{"formula": "amorphous Hf₀.₅₇Si₀.₂₄Mg₀.₁₉O₁.₈₁", "xc": "r2SCAN+rVV10", "remark": "a learned potential made the glass", "ρ [g cm⁻³]": 6.85}
{"formula": "amorphous W58Ni28Si14", "xc": "DFT-r2SCAN", "remark": "a learned potential made the glass", "ρ [g cm⁻³]": 14.995, "mean coordination number ⟨r⟩": 12.39, "mean bond length [Å]": 2.720, "formation energy relative to the pure elements [eV atom⁻¹]": 0.117}